We ran LAK on a neutral C vacancy in rock-salt TaC (supercell of 32 atoms) and found that its electronic density of states near the Fermi level (within about 0.4 eV) is 0.294 states/eV per atom. When Mg substituting for Ag in LaAg2 in Imma (1 in 16) is calculated with GGA-PBE, the electronic density of states near the Fermi level (within about 0.4 eV) is 0.759 states/eV per atom. When a neutral B vacancy in cubic BAs in F-43m (supercell of 54 atoms, under arsenic-rich conditions) is calculated with GGA-PBE, the defect formation enthalpy ΔH$_f$ is 1.97 eV. When In$_2$GaAl$_3$Sb$_6$ in Cm is calculated with DFT-LDA, the theoretical maximum gap around the Fermi energy is 0.514 eV and the theoretical energy gap between occupied and unoccupied states is 0.514 eV. We ran r2SCAN meta-GGA on ScGaO$_3$ in R32 (remark: doubtful) and found that its hole effective mass m$_h$* harmonically averaged over directions is 1.419 mₑ. We ran PW91 on the (100) surface of In2BAs3 in Imm2 (3.9 Å film) and found that its electron affinity χ is 3.78 eV. We ran rev-vdW-DF2 on an As atom occupying a S lattice site (next to 1 Mo and 2 Nb) in NbWMo$_2$S$_8$ in Pmm2 (1-in-16 replacement) and found that its substitutional energy is 2.31 eV. When the (11-20) face of In$_2$CO in P3m1 (film thickness 5.6 Å) is calculated with r2SCAN meta-GGA (remark: doubtful), the vacuum work function is 4.81 eV. When Ta2NbGe6 in C222 is calculated with DFT-LDA, the electronic density of states near the Fermi level (within about 0.4 eV) is 0.350 states/eV per atom. As measured, LiTaO3 (R3c) has a band gap of 4.7 eV. We ran HSE06@PBE on ferroelectric LiTaO$_3$ and found that its theoretical maximum gap around the Fermi energy is 5.601 eV and its theoretical energy gap between occupied and unoccupied states is 5.601 eV. We ran PBE+D3(BJ) on a neutral Se vacancy (site 2 of 3) in TaWSSe3 in P3m1 (24-atom cell) (remark: doubtful) and found that its electronic density of states near the Fermi level (within about 0.4 eV) is 0.229 states/eV per atom. When HfTi2N3 in P-3m1 is calculated with GGA-PBEsol, the lowest zone-centre optic mode frequency (negative when imaginary) is 147.7 1/cm. We ran PET-OMAD-S (machine-learned potential) on the (100) face of TiVW$_2$N$_2$ in Imm2 (film thickness 8.4 Å) and found that its γ$_{surf}$ is 1.88 J/m². When LaRh$_2$B$_2$C in I4/mmm is calculated with r2SCAN meta-GGA, the electronic density of states near the Fermi level (within about 0.2 eV) is 0.327 states/eV per atom. When NaSi$_2$ in P4$_1$32 is calculated with rSCAN, the theoretical band gap is 0.00 eV. When a neutral Al vacancy (site 2 of 3) in ZnAl$_6$ in R-3m (supercell of 28 atoms) is calculated with GGA-PBE, the electronic density of states near the Fermi level (within about 0.4 eV) is 0.403 states/eV per atom.